Computed values

1. monoclinic Ca₂AgBiSe₄ (space group No. 10): AM05 ΔHf -1.10 eV/atom
2. trigonal Ca₂HgO₃ (space group No. 164): HSE06 hybrid DFT atomic volume 14.0 Å^3/atom